Simulation summary

* Bi2O2Te (bismuth oxytelluride) (space group I4/mmm, #139), +1% uniaxial strain along [001]: HSE softest optical mode frequency at q = 0 (negative if unstable) 24.43 cm-1
* GaAlB2P4 (space group Amm2): r²SCAN softest optical mode frequency at q = 0 (negative if unstable) 113.4 cm-1
* MgZn2SSe2 (space group Imm2): GGA-PBEsol softest optical mode frequency at q = 0 (negative if unstable) 61.45 cm-1, direction-averaged lattice contribution to the thermal conductivity at 300 K 11.21 W/m·K, average lattice thermal conductivity of the isotopically pure crystal at 300 K 11.67 W/m·K
* Ag10InSn (space group C2/m): r²SCAN softest optical mode frequency at q = 0 (negative if unstable) 50.42 cm-1